[GGA-PBEsol] rhombohedral Au3Rb2KSb2 (R-3m, #166) (remark: doubtful): direction-averaged optical dielectric constant = 9.630, orientationally averaged refractive index in the long-wavelength limit = 3.103
[PBE+D3(BJ)] trigonal Ga2Hg2Se3Te (P3m1, #156), cadmium substitutional on mercury (Cd_Hg) (1-fold site), Cd doping level: 12.5%: density of electronic states g(E) within roughly 0.4 eV on either side of the Fermi level = 0.432 states/eV per atom
[GGA-PBE] trigonal BiAlV (P3_112, #151), (0001) face, 7.2-Å-thick slab: mean nearest-neighbour (NN) spacing = 2.724 angstrom, film thickness t from the outermost nuclear positions = 5.760 angstrom, minimum interatomic distance = 2.646 angstrom
[HSE06@PBE] orthorhombic BiAgOCl2 (Cmcm, #63): calculated band gap Eg = 2.69 eV